Calculated properties

| Formula | Symmetry | Functional | Result |
|---|---|---|---|
| tetragonal La3V2N6 | #139 | r2SCAN meta-GGA | mean Bader basin volume (La) 18.4 Å³; mean Bader basin volume (V) 8.1 Å³; mean Bader basin volume (N) 13.4 Å³ |
| monoclinic LaYFe2Si4 | #6 | r2SCAN meta-GGA | mean Bader basin volume (La) 20.6 Å³; mean Bader basin volume (Y) 15.4 Å³; mean Bader basin volume (Fe) 14.1 Å³; mean Bader basin volume (Si) 18.8 Å³ |
| cubic ScZrNiIr | #216 | r2SCAN meta-GGA | mean Bader basin volume (Sc) 10.1 Å³; mean Bader basin volume (Zr) 13.4 Å³; mean Bader basin volume (Ni) 17.0 Å³; mean Bader basin volume (Ir) 26.4 Å³ |
| monoclinic InPS4 | #14 | r2SCAN+rVV10 | mean Bader basin volume (In) 17.7 Å³; mean Bader basin volume (P) 10.4 Å³; mean Bader basin volume (S) 29.4 Å³ |
| orthorhombic Ti4GeSi7 | #24 | r2SCAN meta-GGA | mean Bader basin volume (Ti) 9.8 Å³; mean Bader basin volume (Ge) 17.0 Å³; mean Bader basin volume (Si) 16.3 Å³ |
| orthorhombic LaNiSi3 | #65 | r2SCAN meta-GGA | mean Bader basin volume (La) 20.2 Å³; mean Bader basin volume (Ni) 14.6 Å³; mean Bader basin volume (Si) 18.2 Å³ |
| tetragonal Mg3Pt4Ga | #139 | r2SCAN meta-GGA | mean Bader basin volume (Mg) 5.1 Å³; mean Bader basin volume (Pt) 23.7 Å³; mean Bader basin volume (Ga) 11.6 Å³ |
| monoclinic Al2VS4 | #12 | r2SCAN meta-GGA | mean Bader basin volume (Al) 4.6 Å³; mean Bader basin volume (V) 11.1 Å³; mean Bader basin volume (S) 25.1 Å³ |
| hexagonal Zr6BAs2 | #189 | r2SCAN meta-GGA | mean Bader basin volume (Zr) 17.1 Å³; mean Bader basin volume (B) 16.7 Å³; mean Bader basin volume (As) 24.7 Å³ |
| triclinic Ag2BiS3 | #2 | r2SCAN meta-GGA | mean Bader basin volume (Ag) 18.4 Å³; mean Bader basin volume (Bi) 21.8 Å³; mean Bader basin volume (S) 23.0 Å³ |
| orthorhombic Cs2VO(P2O7) | #62 | r2SCAN+U | mean Bader basin volume (Cs) 37.1 Å³; mean Bader basin volume (V) 8.2 Å³; mean Bader basin volume (P) 2.9 Å³; mean Bader basin volume (O) 17.4 Å³ |
| CsCaPSe4 | P21/m | r2SCAN+rVV10 | mean Bader basin volume (Cs) 38.8 Å³; mean Bader basin volume (Ca) 14.4 Å³; mean Bader basin volume (P) 14.3 Å³; mean Bader basin volume (Se) 36.1 Å³ |
| orthorhombic VW5Mo6 | #71 | r2SCAN meta-GGA | mean Bader basin volume (V) 10.6 Å³; mean Bader basin volume (W) 16.6 Å³; mean Bader basin volume (Mo) 15.5 Å³ |
| rhombohedral Li2MnGeBr6 | #146 | r2SCAN+U+rVV10 | mean Bader basin volume (Li) 3.9 Å³; mean Bader basin volume (Mn) 12.4 Å³; mean Bader basin volume (Ge) 17.6 Å³; mean Bader basin volume (Br) 35.2 Å³ |
| orthorhombic Sr3Ga4 | #71 | r2SCAN meta-GGA | mean Bader basin volume (Sr) 22.6 Å³; mean Bader basin volume (Ga) 33.5 Å³ |
| monoclinic Sc3InSn2 | #15 | r2SCAN meta-GGA | mean Bader basin volume (Sc) 13.3 Å³; mean Bader basin volume (In) 30.9 Å³; mean Bader basin volume (Sn) 33.0 Å³ |